With PBEsol, we obtain for the band of the Si-O stretch of OH bonded to Si (mixed with the bend of OH bonded to Si; motion of the slab's own bonds; the higher in wavenumber of 2 such; one mode per cell) at the reacting site before the step O-SiMe3* + SiH2(NEt2)2 → O-SiH2(NEt2)* + SiMe3(NEt2) (earlier: SiMe3(NMe2) binds at O-H and loses NMe2 as HNMe2) on α-cristobalite SiO2(101) with 4.9 single silanols per nm² (1.6 nm² cell) (remark: not checked against measurements) an IIR per cell (E ⊥ surface) of 0.0 km/mol.